Computed values

At the SCAN level, neutral Cl_i in rhombohedral Cl6 Mo1 Na1 (R-3, No. 148) (32-atom supercell, elemental reference states) (remark: doubtful: it includes the strain energy of another functional's geometry) shows a defect formation energy of 0.7 eV.